Computed values

r²SCAN run on KTm2Cu3Se5 (Cmcm) finished: mean electron effective mass = 0.50 electron masses
r2SCAN+rVV10 run on NaAuThSe3 (Cmcm) finished: mean electron effective mass = 0.27 electron masses
r2SCAN+rVV10 run on triclinic C30H22 (P-1, #2) finished: mean electron effective mass = 2.50 electron masses
r²SCAN run on orthorhombic PdRa2H6 (Cmce, #64) finished: mean electron effective mass = 0.52 electron masses
r2SCAN+U run on RbSnMoF6 (Imma) finished: mean electron effective mass = 0.90 electron masses
r2SCAN+rVV10 run on monoclinic C26H28Cl2N4O2RuS2 (C2, #5) finished: mean electron effective mass = 5.80 electron masses
r²SCAN run on monoclinic AlSc2Na3O6 (C2/m, #12) finished: mean electron effective mass = 1.50 electron masses
r2SCAN+rVV10 run on Ba2BiAlS5 (Cmc21) finished: mean electron effective mass = 0.70 electron masses
r²SCAN run on rhombohedral Cd3Zn3B4O12 (R3, #146) finished: mean electron effective mass = 0.41 electron masses
r2SCAN+rVV10 run on triclinic Ag2BaSiTe3Se (P1, #1) finished: mean electron effective mass = 0.40 electron masses
r²SCAN run on trigonal Mg2BaRb3H9 (P-3m1, #164) finished: mean electron effective mass = 0.62 electron masses
r²SCAN run on orthorhombic Pb2KRbF6 (Amm2, #38) finished: mean electron effective mass = 0.67 electron masses
r2SCAN+rVV10 run on triclinic C14H15N3OS2 (P-1, #2) finished: mean electron effective mass = 4.70 electron masses
r2SCAN+rVV10 run on monoclinic MgYKS3 (P2_1/m, #11) finished: mean electron effective mass = 0.68 electron masses
r²SCAN run on rhombohedral IrRuF6 (R-3, #148) finished: mean electron effective mass = 7.80 electron masses
r²SCAN run on monoclinic LiPuH2F6 (P2_1/c, #14) finished: mean electron effective mass = 41.00 electron masses